With Boltzmann equation in PET-OMat, on a structure that the potential relaxed and DFT didn't, we obtain for LiNdTe₂ in R3̄m, no. 166 (temperature: 300) a mean width of the phonons, as a share of their frequency, at 300 K by the Boltzmann equation in a learned potential of 29.14 %.

Calculations on CrF₂ in P4₂/mnm, no. 136 (temperature: 300) with Boltzmann equation in PET-OMat, on a structure that the potential relaxed and DFT didn't yield a mean width of the phonons, as a share of their frequency, at 300 K by the Boltzmann equation in a learned potential of 3.37 %, a share of the lattice thermal conductivity that is tunnelling between modes at 300 K by the Boltzmann equation in a learned potential of 4.10 %, a share of the heat-carrying phonons' scattering that is by four-phonon collisions at 300 K by the Boltzmann equation in a learned potential of 18.8 % and a free path beyond which half of the heat is carried at 300 K by the Boltzmann equation in a learned potential of 12.7 nm.

Calculations on AsGe₆Sb₃ in R3m, no. 160 (temperature: 300) with Boltzmann equation in PET-MAD, on a structure that the potential relaxed and DFT didn't yield a mean width of the phonons, as a share of their frequency, at 300 K by the Boltzmann equation in a learned potential of 0.57 %, a share of the lattice thermal conductivity that is tunnelling between modes at 300 K by the Boltzmann equation in a learned potential of 0.91 %, a share of the heat-carrying phonons' scattering that is by four-phonon collisions at 300 K by the Boltzmann equation in a learned potential of 9.2 % and a free path beyond which half of the heat is carried at 300 K by the Boltzmann equation in a learned potential of 79.8 nm.

Calculations on IK in P6₃/mmc, no. 194 (temperature: 300) with Boltzmann equation in PET-MAD, on a structure that the potential relaxed and DFT didn't yield a mean width of the phonons, as a share of their frequency, at 300 K by the Boltzmann equation in a learned potential of 4.91 %.